According to r²SCAN+rVV10 + harmonic transition-state theory on rescaled rev-vdW-DF2 geometries and vibrations, inward diffusion of O at the Ru(10-11) surface (the most weakly bound atom of an adsorbed layer of 10.6 O atoms/nm² (7 per cell), with the others left on the surface, from its most stable site up to 2.15 Å deep to that 2.15 to 4.3 Å deep) (remark: not checked against measurements; a host atom moved far off its site) has a log₁₀(k/s⁻¹) at 200 °C of -10.6, a log₁₀(k/s⁻¹) at 300 °C of -6.5 and a log₁₀(k/s⁻¹) at 400 °C of -3.7.
At the HSE06 level, N on O's site near the interface of amorphous Al2O3 on amorphous InGaZnO4 (2.7 Å into the amorphous InGaZnO4 from interface 2, at a site bonded to 1 Ga + 2 In + 1 Zn) (remark: one site in one model; a metastable level; includes a wider rearrangement of the stack; this method missed its lab check) shows a 0/-1 trap level above the valence band edge of amorphous InGaZnO4 of 1.29 eV, an E_C − E_t (0/-1, a-InGaZnO4) of 1.33 eV, a 0/-1 trap level above the valence band edge of amorphous Al2O3 of 1.19 eV and an E_C − E_t (0/-1, a-Al2O3) of 4.25 eV.
According to r²SCAN+rVV10, the band of the bend of OH bonded to two Al (the 6th highest in wavenumber of 7 such; 3 modes per cell) at the reacting site before the step O-H* + (O)2MoF4* → (O)3MoF3* + HF (earlier: MoF6 binds at O-H and loses F as HF, then the grafted group loses F as HF to another O-H) on hydroxylated α-Al2O3(0001), with 15.3 bridging OH per nm² (1.4 nm² cell) (remark: not checked against measurements; less sure, as it couples to atoms that were held) has an absolute IR intensity A per cell (E-field perpendicular to the surface) of 30 km/mol.
At the r²SCAN+rVV10 level, wurtzite-type ZnO containing Ce at 4.17% of cation sites and charge-balancing cation vacancies at 4.17% of cation sites (stress-free, one quasi-random Zn44Ce2O48 cell, lowest unconstrained path found for polarization reversal in 48 formula units) shows a V/N_cation at the transition state of 23.98 Å³, a lattice parameter ratio c/a of the transition-state structure of 1.634 and a calculated bandgap (at the transition state) of 1.33 eV.
At the PBEsol level, Pd solute at the Σ13 (431)/[-111] symmetrical tilt grain boundary of fcc Cu (one solute atom per 0.98 nm²) (remark: only its sign in r2SCAN was checked against measurements) shows a Rice-Wang change in work of separation per solute atom, solute at its most stable site on either fracture surface (negative if embrittling) of 0.20 eV.
At the LAK on r²SCAN geometries level, wurtzite CdS (P63mc) with I on 6.25% of the S sites (1.2×10²¹ cm⁻³) (periodic array of neutral dopants, at the undoped r2SCAN+rVV10 lattice, no spin-orbit coupling) (remark: the same calculation in HSE06 missed its lab check) shows a calculated E_g(doped) − E_g(undoped), taken between host-like band edges of -0.009 eV.
According to r2SCAN, an O atom (bonded to 1 In and 3 Zn; 3.10 Å from the defect) at interstitial H (charge -1; as H on metal; nearest metals In at 1.8 Å, Zn at 1.8 Å, Zn at 2.8 Å, Zn at 2.9 Å and Zn at 3.0 Å) in amorphous In-Zn oxide (In:Zn = 1:5) (remark: not checked against measurements; a learned potential made the glass; usually not the lowest form at this charge; without the cell's charged background, about 0.2 eV higher per unit of positive charge; with the core hole its sign may differ) has an O 1s binding energy shift in the initial-state approximation, relative to the O mean in the pristine film of -0.26 eV and an initial-state contribution to the O 1s binding energy shift, referenced to the same atom with no defect present of -0.29 eV.
According to harmonic transition-state theory on r²SCAN+rVV10//rev-vdW-DF2, the reaction CH3CH(CH2)NCCH3* → CH3C(CH2)NCCH3* + H* on Co/Si-terminated CoSi2(110) (remark: the same calculation in rev-vdW-DF2 missed its lab check on barriers; the surface itself rearranges) has a log10 of the reverse reaction rate per site in s⁻¹ at unit coverages and 300 °C of 7.3.
According to r²SCAN+rVV10, Sn_4/C54-TiSi2(001) (bare) (remark: the thin slab distorts; the surface is metastable, as it has a lower form; this method missed its lab check; reactions weren't searched for, so a lower one may exist) has a relative energy of the surface-bond-cleaving geometry versus the lowest-lying intact geometry of -0.02 eV.
According to DD-r²SCAN, Pt(Zr) in monoclinic zirconia [P2_1/c, #14] (net spin 1 μB at charge -3 and 0 μB at charge -4, in a metastable form at charge -3) (remark: it has rearranged away from the named sites; one charge is never the lowest (negative U)) has an offset ΔQ of the potential energy curve minima for charge states -3 and -4 of 4.93 amu^½ Å and a maximum ionic displacement between the -3 and -4 charge states of 0.33 Å.
According to PBE0-D3(BJ)/SMD//B3LYP-D4 with no outer waters, the aqueous conversion of [Ce(C5HF6O2)(H2O)6]²⁺ (square antiprismatic, doublet, ligand bound by 2 carbonyl O) to [Ce(C5HF6O2)(H2O)5]²⁺ (pentagonal bipyramidal, doublet, ligand bound by 2 carbonyl O) (balanced by liquid water; ligand, in any protonation state: hexafluoroacetylacetonate) (remark: not checked against measurements) has a standard-state Gibbs free energy change (25 °C) of 9.0 kJ/mol.
According to r2SCAN, an O atom (bonded to 2 Ga and 2 Zn; 3.55 Å from the defect) at interstitial H (charge -1; as a hydroxyl; nearest metals Ga at 2.3 Å, Zn at 2.3 Å, Zn at 2.6 Å, Zn at 2.7 Å and Zn at 2.8 Å) in In-Ga-Zn oxide (amorphous, 1:3:6 metal atomic ratio) (remark: such values missed their lab check; a learned potential made the glass; metals trap two of the electrons, and in HSE06 such forms are almost never as stable as charge +1) has a ¹⁷O quadrupole coupling constant (C_Q) of -2.11 MHz and an EFG tensor asymmetry of 0.49.
According to r2SCAN, a Ga atom (bonded to 4 O; 2.82 Å from the defect) at interstitial H (charge +1; as a hydroxyl; nearest metals Zn at 2.4 Å, In at 2.5 Å, Zn at 2.6 Å, Ga at 2.8 Å and Zn at 3.5 Å) in In-Ga-Zn oxide (amorphous, 1:3:2 metal atomic ratio) (remark: not checked against measurements; a learned potential made the glass; without the cell's charged background, about 0.2 eV higher per unit of positive charge; with the core hole its sign may differ) has a Ga 1s binding energy shift in the initial-state approximation, relative to the Ga mean in the pristine film of -0.04 eV and an initial-state contribution to the Ga 1s binding energy shift, referenced to the same atom with no defect present of 0.15 eV.
According to a mean-field microkinetic model on rev-vdW-DF2 (worse than guessing on published processes), thermal ALD of W on W(110) from WBr5, then CH3CH2I, then H2 (doses: 10 Pa for 2 s then 100 Pa for 10 s then 100 Pa for 10 s, with 5 s purges) (remark: this model missed its lab check; depends on steps whose barriers are unknown; no growth of W, with solid WC favoured; that may be false, as this functional puts deposition too far uphill) has a net W GPC at 200 °C of 0.00 atoms/nm², a net W GPC at 300 °C of 0.00 atoms/nm² and a net W GPC at 400 °C of 0.00 atoms/nm².
According to r2SCAN, O on N's site next to Si on B's site in h-BN [P63/mmc] (at the measured lattice, charge 0) (remark: such values missed their lab check, which had only other elements) has an initial-state B 1s core-level binding-energy shift relative to the perfect crystal, averaged over 2 atoms 1.9 Å from the defect center of 1.33 eV, an initial-state B 1s core-level binding-energy shift relative to the perfect crystal, averaged over 2 atoms 2.7 Å from the defect center of -0.02 eV, an initial-state B 1s core-level binding-energy shift relative to the perfect crystal, averaged over 2 atoms 3.3 Å from the defect center of -0.17 eV, a B 1s binding energy shift from the defect-free crystal in the initial-state approximation, for one atom 3.6 Å from the defect centre (lower value of 2 site types at this distance) of 0.03 eV and a B 1s BE(defective) − BE(pristine), initial state only, single atom, higher-valued of 2 kinds of site at 3.6 Å from the defect centre of 0.40 eV.
According to r²SCAN on r²SCAN+rVV10 geometries, reacted O2 (split into 2 × O (on Si)) on Si0.5Ge0.5(100)(2×1) surface with one chlorine atom bonded to each end of every dimer (coverage 0.82 per nm²) (remark: one random arrangement of the alloy; other products may be lower) has an E_vac(with adsorbate) − E_vac(without adsorbate) of -0.02 eV.